{"compound": "gas-phase dissociation SbEtCl2 → SbCl2 + C2H5", "method": "ωB97M-V//ωB97X-D3(BJ)", "remark": "not checked against measurements", "bond dissociation energy at 0 K [eV]": 2.39}
{"compound": "gas-phase dissociation Zr(OEt) → Zr + OEt", "method": "ωB97M-V//ωB97X-D3(BJ)", "remark": "not checked against measurements; an atom's spin-orbit lowering may be too small; a structure keeps a stray imaginary mode", "bond dissociation energy at 0 K [eV]": 4.72}